compound, functional, remark, thermochemical threshold energy at 0 K [eV]
NiF⁻ formation by electron attachment to gas-phase NiFCl with loss of a neutral chlorine atom, PBE0-D3(BJ)//ωB97X-D3(BJ), not checked against measurements; a ground state's spin is unsure, 2.76
gas-phase ion-pair formation e⁻ + CuCl(NMe3) → CuCl⁻ + NMe3⁺ + e⁻, r²SCAN-D4//ωB97X-D3(BJ), not checked against measurements, 8.00